Simulation summary

1. a (111) superlattice of perovskite SrTiO3 and BaZrO3, 1 and 1 cation planes in turn, stress-free, space group P1: DFT (PBEsol) (remark: not checked against measurements; its symmetry isn't settled) lowest Γ-point optical phonon frequency (40-atom cell, no LO-TO splitting) 21 cm^-1, maximum optical phonon frequency at Γ (40-atom cell, LO–TO splitting neglected) 794 cm^-1
2. Ruddlesden-Popper Sr₅Ti₄O₁₃ with 2 Sr replaced by Pb per 2 formula units, energetically most favorable arrangement found, stress-free cell (P1̄): DFT (PBEsol) (remark: not checked against measurements) lowest Γ-point optical phonon frequency (44-atom cell, no LO-TO splitting) 41 cm^-1, maximum optical phonon frequency at Γ (44-atom cell, LO–TO splitting neglected) 814 cm^-1